With r²SCAN+rVV10//rev-vdW-DF2, we obtain for the surface reaction Zn(C2H5)2_ads → Zn(C2H5)_ads + C2H5_ads on Ru(0001) with a Zn precoverage of 15.7 × 10¹⁴ atoms/cm² (1.02 nm² cell) (remark: the same calculation in rev-vdW-DF2 missed its lab check on clean surfaces' barriers; the clean surface's value is doubtful) a ΔΔE_TS (covered − clean, each vs. gas phase) of 0.85 eV.

Calculations on the reaction SiH3CH3* → SiH2CH3* + H* on Si-terminated CoSi2(111) precovered with 2.7 Me-amd per nm² (1.49 nm² cell, Me-amd: N,N'-dimethylacetamidinate) with RPBE//rev-vdW-DF2 (remark: the layer has a lower arrangement that the search missed; counts from the reactant's rearranged layer; the top may be too high, as its layer is in a higher form than the reactant's; the clean surface's cell may differ in width; it binds differently on the clean surface) yield a ΔΔE_TS (covered − clean, each vs. gas phase) of 1.12 eV.

Calculations on the bond-breaking step MoBr4* → MoBr3* + bromine adatom on molybdenum (110) with a preadsorbed C2H5 density of 3.6 nm⁻² (1.12 nm² cell) with rev-vdW-DF2 (remark: this method missed its lab check on clean surfaces' barriers; the saddle has no imaginary mode on a rigid slab; the clean surface's value is doubtful; an earlier saddle may be higher; further bonds break past the saddle) yield a ΔΔE_TS (covered − clean, each vs. gas phase) of 1.74 eV.

With optB88-vdW//rev-vdW-DF2, we obtain for the reaction MoO2Cl* → MoOCl* + O* on Si-terminated Mo3Si(110) precovered with 8.9 O per nm² (1.35 nm² cell) (remark: the same calculation in rev-vdW-DF2 missed its lab check on clean surfaces' barriers; the layer has a lower arrangement that the search missed; the barrier may be far too high, as the path may not begin at the reactant's lowest pose; the surface itself rearranges; the layer rearranges into a higher form than its reference, and a lower one may exist; the clean surface was searched harder than the layer) a ΔΔE_TS (covered − clean, each vs. gas phase) of -0.30 eV.

Calculations on the reaction Ni(dmap)2* → Ni(CH3N(CH3)CHCH(CH3)O)(dmap)* + H* on Ni/Si-terminated NiSi(111) precovered with 1.3 dmap per nm² (1.54 nm² cell, dmap: 1-dimethylamino-2-propoxide) with rev-vdW-DF2 (remark: this method missed its lab check on clean surfaces' barriers; the clean surface was searched harder than the layer; further bonds break past the saddle) yield a ΔΔE_TS (covered − clean, each vs. gas phase) of -0.04 eV.

Calculations on the step Rh(acac)3* → Rh(acac)2* + acac* on the (211) face of rhodium precovered by 5.6 NH adsorbates per nm² (1.78 nm² cell, acac: acetylacetonate) with RPBE//rev-vdW-DF2 (remark: DFT didn't follow the whole path; it binds differently on the clean surface; the clean surface's value is doubtful) yield a ΔΔE_TS (covered − clean, each vs. gas phase) of 0.94 eV.

Calculations on the reaction Sc(MeCp)3* → Sc(MeCp)2* + (MeCp)* on Al/Sc-terminated Al3Sc(111) precovered with 3.4 C2H5 per nm² (2.03 nm² cell) with rev-vdW-DF2 (remark: this method missed its lab check on clean surfaces' barriers; the barrier may be too high, as the path starts above the reactants' lowest state; only an estimate, as no saddle converged; the clean surface's value is doubtful) yield a ΔΔE_TS (covered − clean, each vs. gas phase) of 1.43 eV.

Calculations on the bond-breaking step CH3OH* → CH3O* + hydrogen adatom on iridium (111) with a preadsorbed CH2CHCH2 density of 2.9 nm⁻² (1.03 nm² cell) with optB88-vdW//rev-vdW-DF2 (remark: the same calculation in rev-vdW-DF2 missed its lab check on clean surfaces' barriers; it binds differently on the clean surface) yield a ΔΔE_TS (covered − clean, each vs. gas phase) of 0.02 eV.